According to HSE12, the (11-20) surface plane of LaLi2NaP2 [P-3m1] (film thickness 6.4 Å) has an ionisation energy of 4.2 eV. At the GGA-PBEsol level, the (100) surface plane of SnGe5 [Cmc21] (12.3-Å-thick slab passivated with hydrogen) shows an ionisation energy of 4.3 eV. At the r²SCAN+D4+SOC level, the (110) surface plane of BiF3 (bismuth trifluoride) [Cmcm] (film thickness 13.7 Å) shows an ionisation energy of 7.8 eV. According to r²SCAN, the (010) surface plane of Bi3SbTe6 [P21/m] (film thickness 8.6 Å) has an ionisation energy of 5.2 eV. At the r²SCAN level, the (010) surface plane of Mn3NaO6 [C2/m] (film thickness 8.4 Å) shows an ionisation energy of 5.2 eV. At the HSE06+D3 level, a sheet of WSSe [Pnnm] (1 layer) shows an ionisation energy of 5.7 eV. At the r²SCAN level, the (100) surface plane of AlIn2As2Sb [I-4m2] (film thickness 4.3 Å) shows an ionisation energy of 5.0 eV. According to HSE12, a (010) film of MgSiPAs (about 8 Å thick ({110} on the underlying tetragonal axes), with Sb for the outermost As) has an ionisation energy of 5.6 eV. At the r²SCAN level, the neutral Va_Te defect (3-fold site) in a sheet of Te2Se (48 atoms per supercell) (remark: doubtful) shows an ionisation energy of 5.7 eV. At the r²SCAN level, the (010) surface plane of orthorhombic beryllium silicon nitride (film thickness 8.6 Å) shows an ionisation energy of 6.5 eV. At the HISS level, the (001) surface plane of VCoO4 [C2/m] (film thickness 17.8 Å) shows an ionisation energy of 8.4 eV. At the optB88-vdW level, the (010) surface plane of AlGaNSb [Cc] (film thickness 11.2 Å) shows an ionisation energy of 4.7 eV. At the r²SCAN+D3(BJ) level, the (110) surface plane of NH4At [P-43m] (film thickness 9.2 Å) shows an ionisation energy of 5.0 eV. At the HSE06 level, the (010) surface plane of CrAgSrTe3 [P21/m] (film thickness 8.4 Å) shows an ionisation energy of 5.0 eV. At the rVV10 level, the (100) surface plane of LaBaNO [Pca21] (film thickness 11.1 Å) shows an ionisation energy of 2.2 eV. At the GGA-PBEsol level, the (11-20) surface plane of InBaLiCl6 [P312] (film thickness 6.6 Å) shows an ionisation energy of 7.3 eV. According to HSE06, the (010) surface of Ba2HfOS3 [Immm] (10.0 Å film) has an ionisation energy of 5.0 eV. At the rVV10 level, a two-dimensional (2D) nanosheet of Bi2S2Se [R-3m] (number of layers: 1) shows an ionisation energy of 6.6 eV. According to GGA-PBEsol, a (001) surface slab of HfIn2O5 (thickness ≈ 11 Å, indices referred to the ordered cell, Ga substituted for the outermost In) has an ionisation energy of 6.9 eV. At the GGA-PBEsol level, the (11-20) surface plane of AlHgSCl [P3m1] (film thickness 3.6 Å) shows an ionisation energy of 4.8 eV. According to vdW-DF3-opt2, the (110) surface plane of PbSrSe2 [P4/mmm] (film thickness 15.4 Å) has an ionisation energy of 4.5 eV. At the HISS level, a two-dimensional (2D) nanosheet of VOBr2 (vanadium oxydibromide) [Immm] (number of layers: 1) (remark: doubtful: this k-mesh is coarse for a metal) shows an ionisation energy of 7.7 eV. At the HSE06 level, the (001) surface plane of Ba2PN3 [P-1] (film thickness 6.3 Å) shows an ionisation energy of 1.7 eV. According to HSE06, the (11-20) surface plane of Cu2BaSe2 [P-3m1] (film thickness 4.2 Å) has an ionisation energy of 3.9 eV. According to r²SCAN, a (10-10) surface slab of YLi3As2 (ca. 11 Å thick, in the ordered crystal's own setting) has an ionisation energy of 4.0 eV. At the r²SCAN+D3(BJ)-ATM level, the (010) surface of imiterite (Ag2HgS2) [P21/c] (11.8 Å film) shows an ionisation energy of 5.5 eV. At the HISS+SOC level, the (11-20) surface plane of ordered Ga0.6Al0.4P0.2Sb0.8 [R3m] (film thickness 6.4 Å) (remark: doubtful: this k-mesh is coarse for a metal) shows an ionisation energy of 5.4 eV. According to PBEsol+D3(BJ), a (100) surface slab of AgBS2 (ca. 13 Å thick, in the ordered crystal's own setting) has an ionisation energy of 5.7 eV. At the r²SCAN level, the (11-20) surface plane of ordered Ga0.75Al0.25P0.25Sb0.75 [P3m1] (film thickness 6.3 Å) shows an ionisation energy of 5.2 eV. According to GGA-PBEsol, the (100) surface of CsCuS [Cmcm] (10.5 Å film) has an ionisation energy of 2.1 eV. At the HSE06 level, a (110) surface slab of ZrMnSrN3 (ca. 9 Å thick, in the ordered crystal's own setting) (remark: doubtful: this k-mesh is coarse for a metal) shows an ionisation energy of 3.3 eV. According to HSE06+D3, a two-dimensional (2D) nanosheet of ZrTeS4 [P2/m] (number of layers: 1) has an ionisation energy of 6.3 eV.